monoclinic HfO₂, Ruᵢ defect, charge +3, spin 1/2, about Ci symmetry, nucleus: Hf with 7 O at 2.03 to 2.22 Å, 3.83 Å from the atom with the most spin, mean of 2 alike; r2SCAN on HSE06 geometries (remark: hardly checked against measurements for such a metal; the isotropic part lacks core polarization); isotropic component of the ¹⁷⁷Hf hyperfine tensor 7.89 MHz; ¹⁷⁷Hf anisotropic hyperfine parameter b (A∥ = a + 2b) 0.96 MHz